Simulation summary

At the ωB97M-V//r2SCAN+rVV10 level, the reaction Zr* + 4 F* + 3 Hacac(g) → Zr vacancy + ZrF(acac)3(g) + 3 HF(g) at a top Zr atom (originally bonded to 6 F; already out on the surface, 6.4 Å from its lattice site) on fluorinated monoclinic ZrO₂(1̄11) surface at a F coverage of 18.0 nm⁻² (restructured surface, 1.33 nm² supercell) (remark: r2SCAN+rVV10 missed its lab check on which materials etch; the surface has many rebuilt forms, and lower ones may exist; the surface is metastable, as it has a lower form) shows an overall reaction energy per atom removed of 2.12 eV.